Ga1 Se3 Y4 [Pm-3m] by r2SCAN+rVV10 → calculated density 5.71 g/cm³, E<sub>compound</sub> − E<sub>competing</sub> phases 4 meV per atom, crystal binding energy relative to isolated atoms 5.35 eV/atom, density of states at the Fermi level 0.27 per eV per atom
Pb1 S2 Sn1(010) slab [Pmc2<sub>1</sub>] by r2SCAN+rVV10 → surface energy per unit area 0.4 J/m^2
S16 Te7 Ti1 [R-3m] by r2SCAN+D3 → Debye-averaged speed of sound 2.10 km/s, longitudinal sound velocity along the fastest direction 5.16 km/s, lowest elastic wave velocity along any direction 1.33 km/s, longitudinal acoustic impedance of the polycrystalline aggregate 15.6 MRayl, κ<sub>min</sub> (Cahill, 300 K) 0.51 W m-1 K-1
O32 Pd23 Ru1 Sr8 [I-4m2] by r2SCAN meta-GGA (remark: the magnetic order is undecided) → maximum magnetic moment on an individual atom 1.11 Bohr magnetons, magnetic polarization J 0.03 T, magnitude of the spin polarisation of the Fermi-level density of states 19 %, energy by which FM order is favored over the best competing order -2 meV per magnetic atom
Ce1 Ge1 Ni1(10-12) slab [P6<sub>3</sub>/mmc] by r2SCAN meta-GGA → surface energy per unit area 1.2 J/m^2
Cr(BF4)F [C2/c] by r2SCAN+U → enthalpy of formation -2.9 eV/atom
Cu2 Mo1 O5 [C2/m] by HSE06 hybrid DFT → theoretical minimum direct band gap 3.26 eV, calculated density 4.57 g/cm³, E<sub>compound</sub> − E<sub>competing</sub> phases 24 meV per atom
Re1 Ta2 W1(331) slab [Fm-3m] by r2SCAN meta-GGA → surface energy per unit area 3.6 J/m^2
Ag2 Be1 Sn1 Te4 [I-42m] by HSE06 hybrid DFT → N<sub>v</sub>*K* for holes (HSE06) 0.7, HSE06 hole effective mass along the lightest direction 0.14 m_e, m<sub>h</sub>* in the heaviest direction (HSE06) 0.49 m_e, smallest HSE06 direct gap between the top two valence bands near the band edge 0.18 eV, assured HSE06 complexity factor for holes 0.7, assured m*<sub>DOS</sub>,h (HSE06) 0.15 m_e
Sc2ZnO [R-3m], (21-34) surface by r2SCAN meta-GGA → surface energy per unit area 1.3 J/m^2
Al1 Ca3 O1(100) slab [Pm-3m] by r2SCAN meta-GGA (remark: on the Ca2O side of (100), with the saddle 0.05 eV below the gas) → DFT-r2SCAN reaction barrier for NH<sub>3</sub> dissociation starting from the free molecule and clean surface 0.00 eV
Cd2 Hg1 S1 Se2(110) slab [Cmc2<sub>1</sub>] by r2SCAN+rVV10 → EA (semi-local DFT) 5.16 eV, semilocal ionization energy 5.82 eV